Computed values

Formula & Symmetry & Method & Remark & Result \\
\hline
monoclinic C$_{10}$H$_{14}$O$_{2}$ & P2$_{1}$/c & hybrid DFT (HSE06) & - & theoretical direct band gap 4.40 eV; theoretical SOC-corrected band gap 4.40 eV \\
rhombohedral Rb$_{3}$CeAc$_{3}$O$_{8}$ & R$\bar{3}$m & DFT (r2SCAN) & - & theoretical direct band gap 2.59 eV; theoretical SOC-corrected band gap 2.22 eV \\
triclinic ZnNbF$_{6}$ & P$\bar{1}$ & DFT (r2SCAN) & - & theoretical direct band gap 0.67 eV \\
monoclinic SrLaCuSbO$_{6}$ & Pc & hybrid DFT (HSE06) & - & theoretical direct band gap 3.82 eV; theoretical SOC-corrected band gap 3.68 eV \\
monoclinic KCaNiCl$_{6}$ & C2 & hybrid DFT (HSE06) & - & theoretical direct band gap 1.60 eV \\
monoclinic Cs$_{3}$Ho$_{2}$YS$_{6}$ & C2/m & hybrid DFT (HSE06) & 4f levels left out & theoretical direct band gap 3.37 eV \\
rhombohedral HgGa$_{4}$Sb$_{4}$Te & R3m & GW (G₀W₀@HSE06) & - & theoretical direct band gap 0.64 eV; Z$_{VBM}$ 0.76; quasi-particle pole strength at the conduction band bottom 0.77 \\
rhombohedral BaMn$_{2}$V$_{2}$O$_{8}$ & R$\bar{3}$ & hybrid DFT (HSE06) & - & theoretical direct band gap 3.50 eV \\
monoclinic Rb$_{2}$MnNp$_{2}$S$_{6}$ & C2/m & hybrid DFT (HSE06) & - & theoretical direct band gap 2.21 eV \\
triclinic C$_{18}$H$_{18}$N$_{4}$O$_{8}$S$_{2}$Zn & P$\bar{1}$ & hybrid DFT (HSE06) & - & theoretical direct band gap 3.58 eV; theoretical SOC-corrected band gap 3.52 eV \\
monoclinic NiMn$_{2}$I$_{6}$ & C2/m & hybrid DFT (HSE06) & - & theoretical direct band gap 2.33 eV; theoretical SOC-corrected band gap 2.17 eV \\
monoclinic CoInCl$_{6}$ & C2 & hybrid DFT (HSE06) & - & theoretical direct band gap 3.63 eV; theoretical SOC-corrected band gap 3.44 eV \\
orthorhombic KAgZrSe$_{3}$ & Cmcm & r²SCAN+rVV10 & - & theoretical direct band gap 0.65 eV \\
monoclinic Rb$_{2}$Ag$_{2}$MgBr$_{6}$ & C2/m & hybrid DFT (HSE06) & - & theoretical direct band gap 3.22 eV; theoretical SOC-corrected band gap 3.20 eV \\
cubic ZnCoFe$_{4}$O$_{8}$ & F$\bar{4}$3m & hybrid DFT (HSE06) & - & theoretical direct band gap 2.63 eV \\
tetragonal Rb$_{2}$CuCl$_{4}$·2H$_{2}$O & P4$_{2}$/mnm & DFT (r2SCAN) & - & theoretical direct band gap 1.73 eV \\
TcH3C2O2Cl2 & P-1 & hybrid DFT (HSE06) & - & theoretical direct band gap 2.96 eV \\
Ba4CeRh3O12 & C2/m & hybrid DFT (HSE06) & - & theoretical direct band gap 0.92 eV \\
trigonal WMoTeSe$_{3}$ & P3m1 & hybrid DFT (HSE06) & - & theoretical direct band gap 0.89 eV; theoretical SOC-corrected band gap 0.59 eV; theoretical E$_{g}$^dir (with SOC) 0.59 eV \\
C12H10CdN2O8 & P2/c & hybrid DFT (HSE06) & - & theoretical direct band gap 3.53 eV; theoretical SOC-corrected band gap 3.53 eV \\
monoclinic BaMgGeSe$_{4}$ & P2$_{1}$/m & r²SCAN+rVV10 & - & theoretical direct band gap 1.58 eV \\
monoclinic NaYVO$_{4}$F & C2/m & hybrid DFT (HSE06) & - & theoretical direct band gap 5.19 eV; theoretical SOC-corrected band gap 5.17 eV \\
monoclinic barium metasilicate & C2/c & hybrid DFT (HSE06) & - & theoretical direct band gap 6.30 eV; theoretical SOC-corrected band gap 6.28 eV \\
monoclinic CH$_{6}$O$_{8}$P$_{2}$Pu & P2$_{1}$/c & hybrid DFT (HSE06) & - & theoretical direct band gap 3.32 eV \\
tetragonal TlAg$_{2}$GaSe$_{4}$ & I$\bar{4}$ & hybrid DFT (HSE06) & - & theoretical direct band gap 0.65 eV; theoretical SOC-corrected band gap 0.58 eV; theoretical E$_{g}$^dir (with SOC) 0.58 eV \\
monoclinic BaCr$_{4}$S$_{7}$ & P2$_{1}$/c & hybrid DFT (HSE06) & - & theoretical direct band gap 1.56 eV \\
cubic Ti$_{3}$PS$_{3}$ & I4$_{1}$32 & hybrid DFT (HSE06) & - & theoretical direct band gap 0.38 eV; theoretical SOC-corrected band gap 0.13 eV; theoretical E$_{g}$^dir (with SOC) 0.36 eV \\
langasite-type CTAS & - & hybrid DFT (HSE06) & - & theoretical direct band gap 6.52 eV; theoretical SOC-corrected band gap 6.39 eV; theoretical E$_{g}$^dir (with SOC) 6.48 eV \\
Pb2ScUS6 & P21/c & hybrid DFT (HSE06) & - & theoretical direct band gap 1.95 eV \\
trigonal Li$_{2}$RaMnV$_{2}$O$_{8}$ & P$\bar{3}$ & hybrid DFT (HSE06) & - & theoretical direct band gap 3.82 eV; theoretical SOC-corrected band gap 3.82 eV \\
triclinic FeSn(BO$_{3}$)$_{2}$ & P$\bar{1}$ & hybrid DFT (HSE06) & - & theoretical direct band gap 3.02 eV; theoretical SOC-corrected band gap 3.02 eV \\
monoclinic Rb$_{3}$Sc$_{2}$PuSe$_{6}$ & C2/m & hybrid DFT (HSE06) & - & theoretical direct band gap 2.63 eV \\